tetragonal Cu4Zn (I4/m, #87) by revPBE (remark: doubtful: it includes the strain energy of another functional's geometry) => formation energy per atom -0.1 eV per atom
monoclinic C3GeSi3Sn (Cm, #8) by PBE+D3 (remark: doubtful: it includes the strain energy of another functional's geometry) => formation energy per atom 0.3 eV per atom
monoclinic Ni3Pt4 (Cm, #8) by PBEsol => formation energy per atom 0.0 eV per atom
W3MoN4 (Pmn21) by PET-OMat-S (machine-learned potential) => formation energy per atom -0.3 eV per atom
rhombohedral LiNaNbO6Ta (R3, #146) by rSCAN (remark: doubtful: it includes the strain energy of another functional's geometry) => formation energy per atom -2.8 eV per atom
monoclinic Bi3Cl3Cs4 (Cm, #8) by MACE-MPA-0 (machine-learned potential) => formation energy per atom -1.1 eV per atom
orthorhombic HfO8Ti2Zr (Imm2, #44) by PBE => formation energy per atom -3.2 eV per atom
NbWMo2Ge4Si4 (P1) by revTPSS (remark: doubtful: it includes the strain energy of another functional's geometry) => formation energy per atom -0.4 eV per atom
orthorhombic AsFeSb (Pmn21, #31) by MACE-MPA-0 (machine-learned potential) => formation energy per atom -0.1 eV per atom
monoclinic ordered HfS0.5Se1.5 (C2/m, #12), 2D sheet, 1 layer by optB88-vdW (remark: doubtful: it includes the strain energy of another functional's geometry) => formation energy per atom -1.5 eV per atom
monoclinic InN6Sc5 (C2/m, #12) by PBE (remark: doubtful: it includes the strain energy of another functional's geometry) => formation energy per atom -1.7 eV per atom
SnSi4C3Ge2 (I-4m2) by PET-OMat-S (machine-learned potential) => formation energy per atom 0.4 eV per atom